Relaxed structures from a DFT study of the reaction SiH3(NiPr2) → SiH3* + NiPr2* (dissociative adsorption) on bare Si(100), with buckled dimers (p(2×2))

They can include metastable forms, forms that only their symmetry keeps from distorting, and reference structures, such as a clean host or a free molecule. Many lattices were held, and may come from another functional. Learned potentials proposed many of the starting structures, and made any amorphous part.

A slab (6 C, 33 H, 1 N and 57 Si atoms), relaxed in r2SCAN+rVV10 with the first 32 atoms held:
97
Lattice="10.8715 0 0 0 10.8715 0 0 0 27.5" pbc="T T F"
H 0.814 0.798 6.007
H 6.227 0.815 6
H 1.92 1.904 6.007
H 7.338 1.927 6
H 3.515 3.532 6.007
H 8.969 3.509 6
H 4.622 4.638 6.007
H 10.08 4.62 6
H 6.25 6.233 6.007
H 0.791 6.251 6
H 7.356 7.339 6.007
H 1.903 7.362 6
H 3.533 8.945 6
H 8.951 8.968 6.007
H 4.644 10.056 6
H 10.057 10.074 6.007
Si 0 0 6.928
Si 5.436 0 6.928
Si 2.718 2.718 6.928
Si 8.154 2.718 6.928
Si 0 5.436 6.928
Si 5.436 5.436 6.928
Si 2.718 8.154 6.928
Si 8.154 8.154 6.928
Si 4.077 1.359 8.287
Si 9.513 1.359 8.287
Si 1.359 4.077 8.287
Si 6.795 4.077 8.287
Si 4.077 6.795 8.287
Si 9.513 6.795 8.287
Si 1.359 9.513 8.287
Si 6.795 9.513 8.287
Si 8.14 0.005 9.638
Si 5.474 2.68 9.629
Si 10.833 2.763 9.642
Si 2.717 5.44 9.646
Si 8.168 5.428 9.645
Si 0.046 8.099 9.639
Si 5.39 8.2 9.64
Si 2.72 0 9.651
Si 1.342 1.4 10.925
Si 4.089 4.031 10.914
Si 6.748 6.793 10.899
Si 9.518 9.469 10.893
Si 6.811 1.351 11.063
Si 9.515 4.11 11.094
Si 1.392 6.774 11.092
Si 4.051 9.533 11.093
Si 5.421 5.415 12.227
Si 8.118 8.135 12.223
Si 10.863 10.849 12.202
Si 2.698 2.745 12.285
Si 5.406 0.055 12.465
Si 8.153 2.725 12.456
Si 0.051 5.422 12.517
Si 2.73 8.141 12.508
Si 9.656 1.384 13.696
Si 6.669 4.06 13.733
Si 4.182 6.701 13.732
Si 9.562 6.948 13.723
Si 1.231 9.53 13.728
Si 6.794 9.467 13.692
Si 4.104 1.547 13.787
Si 1.445 3.988 13.836
Si 7.574 6.054 14.448
Si 8.843 10.234 14.44
Si 2.049 0.715 14.453
Si 5.971 7.697 14.998
Si 0.44 2.246 15.12
Si 3.289 4.909 15.067
Si 10.398 8.661 15.145
Si 5.04 3.193 15.236
H 1.572 6.869 16.023
H 3.479 7.929 16.245
H 0.369 4.647 16.317
H 5.318 5.696 16.523
H 2.749 2.807 16.731
Si 4.477 6.937 16.767
N 2.958 5.583 16.854
H 10.392 6.071 16.937
C 1.634 6.317 16.973
C 0.401 5.435 17.072
C 2.634 3.201 17.744
H 4.38 4.401 17.76
H 0.791 8.081 17.813
C 3.304 4.557 17.915
H 1.569 3.22 17.976
H 0.318 4.965 18.055
C 1.57 7.363 18.09
H 4.787 7.33 18.168
H 2.496 7.922 18.223
H 3.116 2.484 18.415
H 1.289 6.923 19.046
C 3.115 5.038 19.349
H 3.528 6.03 19.523
H 2.063 5.034 19.644
H 3.638 4.336 20.005

A slab (6 C, 33 H, 1 N and 57 Si atoms), relaxed in r2SCAN+rVV10 with the first 32 atoms held:
97
Lattice="10.8715 0 0 0 10.8715 0 0 0 27.5" pbc="T T F"
H 0.814 0.798 6.007
H 6.227 0.815 6
H 1.92 1.904 6.007
H 7.338 1.927 6
H 3.515 3.532 6.007
H 8.969 3.509 6
H 4.622 4.638 6.007
H 10.08 4.62 6
H 6.25 6.233 6.007
H 0.791 6.251 6
H 7.356 7.339 6.007
H 1.903 7.362 6
H 3.533 8.945 6
H 8.951 8.968 6.007
H 4.644 10.056 6
H 10.057 10.074 6.007
Si 0 0 6.928
Si 5.436 0 6.928
Si 2.718 2.718 6.928
Si 8.154 2.718 6.928
Si 0 5.436 6.928
Si 5.436 5.436 6.928
Si 2.718 8.154 6.928
Si 8.154 8.154 6.928
Si 4.077 1.359 8.287
Si 9.513 1.359 8.287
Si 1.359 4.077 8.287
Si 6.795 4.077 8.287
Si 4.077 6.795 8.287
Si 9.513 6.795 8.287
Si 1.359 9.513 8.287
Si 6.795 9.513 8.287
Si 8.142 0.013 9.637
Si 5.468 2.694 9.641
Si 10.837 2.76 9.638
Si 8.167 5.419 9.645
Si 2.706 5.45 9.649
Si 0.043 8.11 9.64
Si 5.399 8.181 9.643
Si 2.725 10.862 9.643
Si 1.349 1.387 10.91
Si 4.093 4.071 10.926
Si 6.764 6.783 10.917
Si 9.529 9.492 10.895
Si 6.811 1.358 11.07
Si 9.517 4.103 11.089
Si 1.371 6.778 11.099
Si 4.048 9.512 11.075
Si 10.867 0.002 12.22
Si 2.695 2.753 12.241
Si 8.172 8.12 12.196
Si 5.41 5.446 12.278
Si 5.43 10.869 12.437
Si 8.17 2.718 12.469
Si 0.019 5.428 12.521
Si 2.717 8.152 12.507
Si 4.042 1.433 13.709
Si 9.663 1.381 13.739
Si 6.749 4.134 13.727
Si 9.485 6.921 13.731
Si 6.829 9.407 13.655
Si 1.211 9.519 13.747
Si 1.425 3.973 13.787
Si 4.116 6.714 13.791
Si 8.86 10.201 14.447
Si 1.974 0.712 14.488
Si 4.934 3.234 14.883
Si 7.667 5.963 14.85
Si 5.96 7.638 14.947
Si 3.218 4.905 15.049
Si 10.39 8.615 15.13
Si 0.426 2.306 15.175
H 1.407 6.436 15.866
N 2.875 5.266 16.701
C 1.754 6.209 16.891
H 3.024 7.96 16.912
H 2.725 2.563 17.138
H 0.22 4.692 17.146
Si 5.847 8.603 17.071
H 4.888 9.74 17.086
H 7.209 9.144 17.333
H 1.348 8.265 17.39
H 4.493 4.245 17.451
H 10.583 6.345 17.546
C 2.178 7.556 17.475
C 0.539 5.63 17.609
C 3.478 4.489 17.802
C 2.777 3.154 18.057
H 5.5 7.663 18.163
H 1.756 3.293 18.418
H 2.46 7.489 18.526
H 0.736 5.443 18.668
H 3.33 2.572 18.801
H 4.211 6.183 18.958
C 3.655 5.258 19.106
H 2.698 5.495 19.578
H 4.215 4.631 19.805

A slab (6 C, 33 H, 1 N and 57 Si atoms), relaxed in r2SCAN+rVV10 with the first 32 atoms held:
97
Lattice="10.8715 0 0 0 10.8715 0 0 0 27.5" pbc="T T F"
H 0.814 0.797 6.007
H 6.227 0.815 6
H 1.92 1.904 6.007
H 7.338 1.927 6
H 3.515 3.532 6.007
H 8.969 3.509 6
H 4.622 4.638 6.007
H 10.08 4.62 6
H 6.25 6.233 6.007
H 0.791 6.251 6
H 7.356 7.339 6.007
H 1.903 7.362 6
H 3.533 8.945 6
H 8.951 8.968 6.007
H 4.644 10.056 6
H 10.057 10.074 6.007
Si 0 0 6.928
Si 5.436 0 6.928
Si 2.718 2.718 6.928
Si 8.154 2.718 6.928
Si 0 5.436 6.928
Si 5.436 5.436 6.928
Si 2.718 8.154 6.928
Si 8.154 8.154 6.928
Si 4.077 1.359 8.287
Si 9.513 1.359 8.287
Si 1.359 4.077 8.287
Si 6.795 4.077 8.287
Si 4.077 6.795 8.287
Si 9.513 6.795 8.287
Si 1.359 9.513 8.287
Si 6.795 9.513 8.287
Si 5.479 2.676 9.64
Si 10.818 2.771 9.634
Si 8.16 5.431 9.647
Si 0.038 8.11 9.64
Si 5.399 8.192 9.633
Si 2.736 10.854 9.629
Si 8.146 0.011 9.655
Si 2.708 5.442 9.653
Si 1.343 1.381 10.86
Si 4.122 4.068 10.916
Si 6.774 6.824 10.91
Si 9.524 9.472 10.917
Si 6.818 1.356 11.101
Si 9.486 4.101 11.101
Si 1.357 6.767 11.096
Si 4.066 9.524 11.076
Si 0.014 0.009 12.184
Si 2.713 2.71 12.187
Si 5.466 5.435 12.252
Si 8.157 8.134 12.261
Si 8.139 2.749 12.525
Si 10.836 5.448 12.527
Si 2.726 8.139 12.465
Si 5.449 10.856 12.478
Si 9.659 1.343 13.703
Si 4.071 1.477 13.701
Si 1.357 3.914 13.708
Si 4.208 6.792 13.736
Si 1.234 9.505 13.698
Si 6.686 4.17 13.812
Si 9.425 6.913 13.816
Si 6.781 9.36 13.765
Si 2.048 0.655 14.478
Si 3.4 4.74 14.457
Si 8.848 10.163 14.459
Si 7.543 6.059 15.04
Si 0.454 2.244 15.142
Si 4.957 3.148 15.106
Si 10.456 8.617 15.129
Si 5.789 7.756 15.209
H 10.293 4.958 15.645
H 8.539 3.141 15.809
Si 9.374 4.158 16.472
H 6.341 4.358 16.711
H 7.851 8.291 16.724
N 8.091 5.476 16.875
H 9.761 6.702 17.09
C 6.871 4.825 17.552
H 5.656 6.642 17.56
C 8.832 6.57 17.664
C 8.162 7.935 17.708
H 9.96 3.733 17.752
H 7.736 2.862 18.039
H 8.903 8.647 18.08
C 5.896 5.791 18.202
H 4.968 5.24 18.381
H 7.296 7.96 18.368
C 7.192 3.681 18.512
H 6.234 3.265 18.837
C 9.211 6.17 19.089
H 9.727 5.214 19.154
H 6.253 6.159 19.167
H 7.737 4.003 19.399
H 9.888 6.938 19.471
H 8.34 6.147 19.746

A slab (6 C, 33 H, 1 N and 57 Si atoms), relaxed in r2SCAN+rVV10 with the first 32 atoms held:
97
Lattice="10.8715 0 0 0 10.8715 0 0 0 27.5" pbc="T T F"
H 0.814 0.797 6.007
H 6.227 0.815 6
H 1.92 1.904 6.007
H 7.338 1.927 6
H 3.515 3.532 6.007
H 8.969 3.509 6
H 4.622 4.638 6.007
H 10.08 4.62 6
H 6.25 6.233 6.007
H 0.791 6.251 6
H 7.356 7.339 6.007
H 1.903 7.362 6
H 3.533 8.945 6
H 8.951 8.968 6.007
H 4.644 10.056 6
H 10.057 10.074 6.007
Si 0 0 6.928
Si 5.436 0 6.928
Si 2.718 2.718 6.928
Si 8.154 2.718 6.928
Si 0 5.436 6.928
Si 5.436 5.436 6.928
Si 2.718 8.154 6.928
Si 8.154 8.154 6.928
Si 4.077 1.359 8.287
Si 9.513 1.359 8.287
Si 1.359 4.077 8.287
Si 6.795 4.077 8.287
Si 4.077 6.795 8.287
Si 9.513 6.795 8.287
Si 1.359 9.513 8.287
Si 6.795 9.513 8.287
Si 5.476 2.685 9.648
Si 10.828 2.758 9.633
Si 8.167 5.414 9.639
Si 0.032 8.124 9.647
Si 5.402 8.187 9.628
Si 2.745 10.848 9.628
Si 8.135 0.025 9.653
Si 2.71 5.441 9.658
Si 1.349 1.363 10.863
Si 4.114 4.067 10.938
Si 6.764 6.79 10.886
Si 9.506 9.49 10.92
Si 6.815 1.374 11.112
Si 9.49 4.083 11.095
Si 1.363 6.784 11.095
Si 4.083 9.528 11.077
Si 10.838 0.052 12.2
Si 2.692 2.709 12.2
Si 8.081 8.162 12.215
Si 5.448 5.45 12.275
Si 8.159 2.745 12.549
Si 10.848 5.442 12.493
Si 2.757 8.135 12.471
Si 5.465 10.851 12.487
Si 4.075 1.47 13.702
Si 1.367 3.946 13.718
Si 9.339 6.84 13.727
Si 1.316 9.574 13.689
Si 9.623 1.302 13.763
Si 6.69 4.177 13.809
Si 4.267 6.853 13.798
Si 6.88 9.429 13.76
Si 10.057 8.969 14.385
Si 2.019 0.757 14.481
Si 3.411 4.796 14.453
Si 7.484 6.091 15.048
Si 4.935 3.17 15.061
Si 8.536 10.521 15.095
Si 0.42 2.304 15.157
Si 5.851 7.883 15.239
H 10.236 4.947 15.649
H 8.554 3.137 15.995
H 10.006 7.247 16.315
H 6.402 4.211 16.606
Si 9.351 4.23 16.579
N 8.014 5.491 16.91
H 5.506 6.53 17.313
C 9.872 7.147 17.391
C 6.781 4.755 17.48
H 7.753 7.471 17.574
H 10.645 6.471 17.772
C 8.478 6.67 17.775
H 10.039 8.131 17.835
H 9.976 3.935 17.882
H 4.73 5.061 17.909
C 5.649 5.654 17.951
H 7.757 2.898 18.151
C 7.072 3.668 18.513
H 6.119 3.164 18.7
H 5.772 5.998 18.98
C 8.509 6.387 19.274
H 7.442 4.051 19.463
H 9.199 5.573 19.51
H 7.539 6.167 19.708
H 8.89 7.289 19.762

A slab (6 C, 33 H, 1 N and 57 Si atoms), relaxed in r2SCAN+rVV10 with the first 32 atoms held:
97
Lattice="10.8715 0 0 0 10.8715 0 0 0 27.5" pbc="T T F"
H 0.814 0.797 6.007
H 6.227 0.815 6
H 1.92 1.904 6.007
H 7.338 1.927 6
H 3.515 3.532 6.007
H 8.969 3.509 6
H 4.622 4.638 6.007
H 10.08 4.62 6
H 6.25 6.233 6.007
H 0.791 6.251 6
H 7.356 7.339 6.007
H 1.903 7.362 6
H 3.533 8.945 6
H 8.951 8.968 6.007
H 4.644 10.056 6
H 10.057 10.074 6.007
Si 0 0 6.928
Si 5.436 0 6.928
Si 2.718 2.718 6.928
Si 8.154 2.718 6.928
Si 0 5.436 6.928
Si 5.436 5.436 6.928
Si 2.718 8.154 6.928
Si 8.154 8.154 6.928
Si 4.077 1.359 8.287
Si 9.513 1.359 8.287
Si 1.359 4.077 8.287
Si 6.795 4.077 8.287
Si 4.077 6.795 8.287
Si 9.513 6.795 8.287
Si 1.359 9.513 8.287
Si 6.795 9.513 8.287
Si 5.478 2.678 9.65
Si 10.828 2.757 9.635
Si 8.168 5.413 9.636
Si 0.03 8.123 9.647
Si 5.401 8.192 9.629
Si 2.743 10.854 9.632
Si 8.134 0.024 9.653
Si 2.714 5.44 9.654
Si 1.351 1.37 10.875
Si 4.114 4.063 10.932
Si 6.766 6.792 10.879
Si 9.503 9.49 10.92
Si 6.814 1.363 11.121
Si 9.485 4.078 11.093
Si 1.371 6.784 11.086
Si 4.088 9.541 11.08
Si 10.832 0.053 12.203
Si 2.701 2.718 12.216
Si 8.073 8.162 12.213
Si 5.452 5.452 12.256
Si 10.859 5.433 12.475
Si 2.757 8.146 12.459
Si 5.465 10.851 12.517
Si 8.153 2.74 12.552
Si 4.094 1.504 13.734
Si 1.339 3.938 13.734
Si 9.385 6.857 13.69
Si 1.34 9.6 13.683
Si 9.615 1.293 13.774
Si 6.686 4.188 13.802
Si 4.254 6.838 13.763
Si 6.866 9.394 13.79
Si 3.376 4.803 14.437
Si 10.086 8.984 14.353
Si 2.02 0.797 14.472
Si 7.559 6.091 15
Si 4.927 3.23 15.091
Si 8.544 10.493 15.098
Si 0.406 2.294 15.18
Si 5.843 7.799 15.239
H 8.428 3.301 15.674
H 10.011 5.01 16.101
H 9.879 7.651 16.408
H 7.209 2.384 16.551
C 8.009 3.121 16.666
H 0.536 6.82 16.692
H 6.424 4.528 16.854
N 8.176 5.66 16.915
C 9.713 5.542 17.012
C 10.376 6.917 17.042
H 8.789 2.66 17.271
C 7.418 4.368 17.297
H 7.895 8.335 17.345
Si 7.555 7.041 17.96
H 10.405 7.321 18.058
H 9.993 3.722 18.229
H 0.472 4.828 18.151
C 10.253 4.775 18.215
H 6.119 6.838 18.192
C 7.187 4.136 18.788
H 6.534 3.261 18.863
H 9.954 5.245 19.154
H 8.281 6.895 19.249
H 8.102 3.916 19.334
H 6.667 4.958 19.283

A slab (6 C, 33 H, 1 N and 57 Si atoms), relaxed in r2SCAN+rVV10 with the first 32 atoms held:
97
Lattice="10.8715 0 0 0 10.8715 0 0 0 27.5" pbc="T T F"
H 0.814 0.798 6.007
H 6.227 0.815 6
H 1.92 1.904 6.007
H 7.338 1.927 6
H 3.515 3.532 6.007
H 8.969 3.509 6
H 4.622 4.638 6.007
H 10.08 4.62 6
H 6.25 6.233 6.007
H 0.791 6.251 6
H 7.356 7.339 6.007
H 1.903 7.362 6
H 3.533 8.945 6
H 8.951 8.968 6.007
H 4.644 10.056 6
H 10.057 10.074 6.007
Si 0 0 6.928
Si 5.436 0 6.928
Si 2.718 2.718 6.928
Si 8.154 2.718 6.928
Si 0 5.436 6.928
Si 5.436 5.436 6.928
Si 2.718 8.154 6.928
Si 8.154 8.154 6.928
Si 4.077 1.359 8.287
Si 9.513 1.359 8.287
Si 1.359 4.077 8.287
Si 6.795 4.077 8.287
Si 4.077 6.795 8.287
Si 9.513 6.795 8.287
Si 1.359 9.513 8.287
Si 6.795 9.513 8.287
Si 8.14 0.014 9.641
Si 5.482 2.671 9.636
Si 10.83 2.762 9.644
Si 2.708 5.446 9.644
Si 8.17 5.426 9.641
Si 0.043 8.111 9.64
Si 5.394 8.196 9.643
Si 2.727 10.859 9.643
Si 1.343 1.381 10.904
Si 4.103 4.052 10.894
Si 6.782 6.814 10.899
Si 9.53 9.495 10.895
Si 6.813 1.341 11.096
Si 9.494 4.099 11.098
Si 1.376 6.778 11.094
Si 4.054 9.531 11.095
Si 10.861 0.005 12.221
Si 2.718 2.721 12.22
Si 5.447 5.432 12.208
Si 8.152 8.165 12.225
Si 5.421 0.011 12.497
Si 8.143 2.731 12.501
Si 0.004 5.439 12.506
Si 2.719 8.148 12.502
Si 9.653 1.377 13.75
Si 1.397 3.937 13.731
Si 4.227 6.746 13.709
Si 6.77 9.371 13.749
Si 1.207 9.526 13.745
Si 4.085 1.529 13.763
Si 6.625 4.069 13.763
Si 9.502 6.947 13.753
Si 2.026 0.716 14.471
Si 7.439 6.128 14.477
Si 8.814 10.205 14.483
Si 3.357 4.8 14.719
Si 0.456 2.29 15.178
Si 5.854 7.695 15.173
Si 10.396 8.635 15.186
Si 5.013 3.138 15.274
H 2.213 7.511 15.607
H 2.87 5.311 16.223
H 0.523 5.703 16.238
Si 1.736 6.482 16.537
H 3.345 8.308 17.52
N 1.933 6.93 18.144
H 0.987 4.302 18.332
H 10.126 6.245 18.375
C 2.961 7.937 18.481
H 4.583 6.51 18.647
H 1.532 9.557 18.646
H 2.517 4.504 19.202
C 1.452 4.746 19.22
C 4.14 7.322 19.228
C 2.352 9.122 19.223
C 1.235 6.256 19.258
C 10.626 6.618 19.274
H 10.489 7.701 19.309
H 4.912 8.078 19.395
H 3.111 9.891 19.384
H 1 4.271 20.095
H 10.131 6.172 20.142
H 1.691 6.637 20.178
H 3.839 6.93 20.204
H 1.966 8.826 20.203

A slab (6 C, 33 H, 1 N and 57 Si atoms), relaxed in r2SCAN+rVV10 with the first 32 atoms held:
97
Lattice="10.8715 0 0 0 10.8715 0 0 0 27.5" pbc="T T F"
H 0.814 0.797 6.007
H 6.227 0.815 6
H 1.92 1.904 6.007
H 7.338 1.927 6
H 3.515 3.532 6.007
H 8.969 3.509 6
H 4.622 4.638 6.007
H 10.08 4.62 6
H 6.25 6.233 6.007
H 0.791 6.251 6
H 7.356 7.339 6.007
H 1.903 7.362 6
H 3.533 8.945 6
H 8.951 8.968 6.007
H 4.644 10.056 6
H 10.057 10.074 6.007
Si 0 0 6.928
Si 5.436 0 6.928
Si 2.718 2.718 6.928
Si 8.154 2.718 6.928
Si 0 5.436 6.928
Si 5.436 5.436 6.928
Si 2.718 8.154 6.928
Si 8.154 8.154 6.928
Si 4.077 1.359 8.287
Si 9.513 1.359 8.287
Si 1.359 4.077 8.287
Si 6.795 4.077 8.287
Si 4.077 6.795 8.287
Si 9.513 6.795 8.287
Si 1.359 9.513 8.287
Si 6.795 9.513 8.287
Si 8.146 0.009 9.647
Si 5.479 2.676 9.633
Si 10.834 2.758 9.644
Si 8.167 5.424 9.648
Si 2.696 5.46 9.632
Si 0.046 8.109 9.64
Si 5.397 8.187 9.645
Si 2.729 10.854 9.647
Si 1.345 1.375 10.91
Si 4.091 4.07 10.866
Si 6.772 6.801 10.918
Si 9.54 9.489 10.904
Si 6.814 1.347 11.089
Si 9.506 4.101 11.097
Si 1.374 6.781 11.101
Si 4.052 9.513 11.094
Si 10.869 0.004 12.242
Si 2.703 2.767 12.189
Si 5.386 5.445 12.217
Si 8.155 8.152 12.23
Si 8.156 2.728 12.492
Si 0.012 5.434 12.517
Si 2.718 8.141 12.523
Si 5.433 10.867 12.473
Si 4.016 1.478 13.667
Si 1.436 3.966 13.743
Si 6.667 4.127 13.709
Si 6.794 9.383 13.741
Si 9.65 1.378 13.767
Si 4.18 6.722 13.77
Si 9.528 6.952 13.772
Si 1.2 9.496 13.777
Si 1.957 0.705 14.459
Si 7.446 6.197 14.456
Si 8.843 10.194 14.489
Si 4.933 3.176 15.038
Si 3.213 4.924 14.975
Si 0.45 2.32 15.167
Si 5.85 7.728 15.152
Si 10.406 8.615 15.229
H 4.519 0.675 16.091
H 8.008 3.667 16.166
N 5.483 2.461 16.516
H 6.853 0.111 16.661
H 8.155 2.079 16.921
H 5.908 5.2 16.853
H 0.95 6.036 16.855
C 4.974 1.151 16.971
C 7.826 3.106 17.089
Si 2.345 5.558 17.054
C 6.083 0.211 17.433
C 6.351 3.16 17.488
H 3.048 1.897 17.631
H 5.668 10.089 17.621
H 3.141 6.654 17.666
C 5.89 4.584 17.759
H 8.456 3.546 17.868
C 3.876 1.298 18.022
H 2.319 4.416 18.005
H 4.871 4.593 18.153
H 3.487 0.317 18.313
H 6.563 0.551 18.355
H 6.25 2.615 18.433
H 6.546 5.069 18.487
H 4.251 1.789 18.926

A slab (6 C, 33 H, 1 N and 57 Si atoms), relaxed in r2SCAN+rVV10 with the first 32 atoms held:
97
Lattice="10.8715 0 0 0 10.8715 0 0 0 27.5" pbc="T T F"
H 0.814 0.797 6.007
H 6.227 0.815 6
H 1.92 1.904 6.007
H 7.338 1.927 6
H 3.515 3.532 6.007
H 8.969 3.509 6
H 4.622 4.638 6.007
H 10.08 4.62 6
H 6.25 6.233 6.007
H 0.791 6.251 6
H 7.356 7.339 6.007
H 1.903 7.362 6
H 3.533 8.945 6
H 8.951 8.968 6.007
H 4.644 10.056 6
H 10.057 10.074 6.007
Si 0 0 6.928
Si 5.436 0 6.928
Si 2.718 2.718 6.928
Si 8.154 2.718 6.928
Si 0 5.436 6.928
Si 5.436 5.436 6.928
Si 2.718 8.154 6.928
Si 8.154 8.154 6.928
Si 4.077 1.359 8.287
Si 9.513 1.359 8.287
Si 1.359 4.077 8.287
Si 6.795 4.077 8.287
Si 4.077 6.795 8.287
Si 9.513 6.795 8.287
Si 1.359 9.513 8.287
Si 6.795 9.513 8.287
Si 8.147 0.007 9.646
Si 5.48 2.674 9.633
Si 10.835 2.759 9.645
Si 8.166 5.426 9.644
Si 2.699 5.455 9.639
Si 0.044 8.11 9.641
Si 5.395 8.191 9.645
Si 2.729 10.857 9.643
Si 1.348 1.376 10.909
Si 4.092 4.058 10.876
Si 6.774 6.804 10.911
Si 9.537 9.487 10.906
Si 6.812 1.342 11.089
Si 9.504 4.106 11.093
Si 1.374 6.783 11.102
Si 4.05 9.522 11.095
Si 10.87 0.003 12.235
Si 2.71 2.748 12.207
Si 5.396 5.447 12.208
Si 8.151 8.151 12.233
Si 5.425 0.002 12.486
Si 8.153 2.73 12.482
Si 0.008 5.439 12.516
Si 2.717 8.149 12.52
Si 9.656 1.385 13.746
Si 4.033 1.49 13.721
Si 1.425 3.958 13.734
Si 6.665 4.127 13.708
Si 4.189 6.731 13.748
Si 6.778 9.371 13.742
Si 9.522 6.954 13.775
Si 1.204 9.51 13.776
Si 1.973 0.715 14.475
Si 7.446 6.182 14.473
Si 8.83 10.203 14.453
Si 3.165 4.976 14.969
Si 4.898 3.274 15.067
Si 0.443 2.319 15.166
Si 5.846 7.71 15.161
Si 10.383 8.646 15.204
H 6.814 1.569 15.436
H 0.859 6.446 16.371
C 6.596 1.717 16.507
H 5.278 10.859 16.539
N 5.519 2.721 16.574
H 8.213 3.153 16.693
Si 2.166 5.929 16.863
H 6.959 10.495 16.952
C 6.161 0.365 17.065
H 8.683 1.486 17.056
C 7.879 2.221 17.16
H 2.907 2.999 17.376
H 2.965 7.077 17.366
H 4.707 5.163 17.514
C 5.015 3.044 17.916
H 3.535 1.468 17.986
H 1.909 4.999 17.988
H 5.925 0.426 18.132
C 3.584 2.553 18.11
H 7.739 2.405 18.23
C 5.21 4.521 18.243
H 6.273 4.778 18.216
H 5.642 2.483 18.618
H 3.207 2.807 19.105
H 4.815 4.764 19.234

A slab (6 C, 33 H, 1 N and 57 Si atoms), relaxed in r2SCAN+rVV10 with the first 32 atoms held:
97
Lattice="10.8715 0 0 0 10.8715 0 0 0 27.5" pbc="T T F"
H 0.814 0.797 6.007
H 6.227 0.815 6
H 1.92 1.904 6.007
H 7.338 1.927 6
H 3.515 3.532 6.007
H 8.969 3.509 6
H 4.622 4.638 6.007
H 10.08 4.62 6
H 6.25 6.233 6.007
H 0.791 6.251 6
H 7.356 7.339 6.007
H 1.903 7.362 6
H 3.533 8.945 6
H 8.951 8.968 6.007
H 4.644 10.056 6
H 10.057 10.074 6.007
Si 0 0 6.928
Si 5.436 0 6.928
Si 2.718 2.718 6.928
Si 8.154 2.718 6.928
Si 0 5.436 6.928
Si 5.436 5.436 6.928
Si 2.718 8.154 6.928
Si 8.154 8.154 6.928
Si 4.077 1.359 8.287
Si 9.513 1.359 8.287
Si 1.359 4.077 8.287
Si 6.795 4.077 8.287
Si 4.077 6.795 8.287
Si 9.513 6.795 8.287
Si 1.359 9.513 8.287
Si 6.795 9.513 8.287
Si 8.145 0.008 9.646
Si 5.479 2.675 9.634
Si 10.838 2.757 9.647
Si 8.165 5.424 9.644
Si 2.698 5.455 9.635
Si 0.047 8.108 9.637
Si 5.394 8.193 9.646
Si 2.728 10.859 9.647
Si 1.353 1.379 10.921
Si 4.089 4.062 10.875
Si 6.771 6.802 10.91
Si 9.54 9.487 10.899
Si 6.809 1.342 11.089
Si 9.501 4.101 11.091
Si 1.376 6.782 11.098
Si 4.052 9.527 11.097
Si 10.867 0 12.236
Si 2.716 2.757 12.22
Si 5.386 5.45 12.21
Si 8.156 8.148 12.223
Si 5.432 0.002 12.493
Si 8.15 2.723 12.482
Si 0.006 5.436 12.505
Si 2.717 8.154 12.515
Si 4.027 1.48 13.735
Si 1.417 3.971 13.739
Si 6.654 4.115 13.698
Si 6.799 9.369 13.738
Si 9.646 1.373 13.755
Si 4.182 6.743 13.752
Si 9.531 6.951 13.763
Si 1.195 9.498 13.776
Si 7.452 6.175 14.435
Si 1.95 0.707 14.472
Si 8.849 10.182 14.478
Si 3.179 4.971 14.949
Si 4.889 3.254 15.066
Si 5.864 7.705 15.15
Si 0.433 2.322 15.161
Si 10.409 8.608 15.23
H 5.268 0.178 15.83
H 8.123 3.291 16.289
H 6.891 0.634 16.372
H 6.208 4.831 16.64
C 5.868 0.44 16.708
N 5.452 2.902 16.659
H 1.022 6.202 16.875
H 3.205 1.306 16.982
Si 2.375 5.609 17.053
C 7.77 3.529 17.299
C 6.299 3.94 17.28
C 5.299 1.655 17.427
H 5.874 10.434 17.362
H 8.399 4.33 17.698
H 3.249 6.627 17.695
C 3.855 1.422 17.857
H 7.927 2.643 17.922
H 2.26 4.445 17.968
H 5.894 1.79 18.336
H 3.475 2.267 18.435
H 3.771 0.512 18.459
H 4.756 4.664 18.624
C 5.806 4.367 18.66
H 6.392 5.22 19.012
H 5.91 3.568 19.4
